DFT results

We ran DFT-r2SCAN on Rh5In4Sn [P4/mmm, #123] and found that its D(EF) with spin-orbit interaction is 0.39 per eV per atom.